We ran r2SCAN+rVV10 on Ag6RaCl8 (R-3) and found that its average volume of silver atoms by Bader partitioning is 20.7 Å³, its average volume of radium atoms by Bader partitioning is 30.5 Å³ and its average volume of chlorine atoms by Bader partitioning is 27.3 Å³.
When BiHgSb (C2/m) is calculated with r2SCAN+rVV10, the average volume of mercury atoms by Bader partitioning is 28.9 Å³, the average volume of bismuth atoms by Bader partitioning is 29.9 Å³ and the average volume of antimony atoms by Bader partitioning is 31.9 Å³.
We ran DFT (r2SCAN) on AgGaO5S (C2/c) and found that its average volume of silver atoms by Bader partitioning is 17.5 Å³, its average volume of gallium atoms by Bader partitioning is 7.7 Å³, its average volume of sulfur atoms by Bader partitioning is 3.4 Å³ and its average volume of oxygen atoms by Bader partitioning is 12.9 Å³.
When NH9P2O8 (P21/c) is calculated with r2SCAN+rVV10, the average volume of nitrogen atoms by Bader partitioning is 15.4 Å³, the average volume of hydrogen atoms by Bader partitioning is 1.9 Å³, the average volume of phosphorus atoms by Bader partitioning is 2.8 Å³ and the average volume of oxygen atoms by Bader partitioning is 17.2 Å³.
We ran DFT (r2SCAN) on Pt6NiTa (Fmmm) and found that its average volume of tantalum atoms by Bader partitioning is 11.7 Å³, its average volume of nickel atoms by Bader partitioning is 10.7 Å³ and its average volume of platinum atoms by Bader partitioning is 16.2 Å³.
We ran DFT (r2SCAN) on In2Ru2Y5 (Cmce) and found that its average volume of yttrium atoms by Bader partitioning is 17.8 Å³, its average volume of ruthenium atoms by Bader partitioning is 31.4 Å³ and its average volume of indium atoms by Bader partitioning is 39.7 Å³.
We ran r2SCAN+rVV10 on Rb5Br4Cl (I4/mmm) and found that its average volume of rubidium atoms by Bader partitioning is 29.6 Å³, its average volume of bromine atoms by Bader partitioning is 48.3 Å³ and its average volume of chlorine atoms by Bader partitioning is 42.7 Å³.
When Sr3Mn2RhO9 (P-3m1) is calculated with r2SCAN+U, the average volume of strontium atoms by Bader partitioning is 15.1 Å³, the average volume of manganese atoms by Bader partitioning is 6.6 Å³, the average volume of rhodium atoms by Bader partitioning is 10.1 Å³ and the average volume of oxygen atoms by Bader partitioning is 11.5 Å³.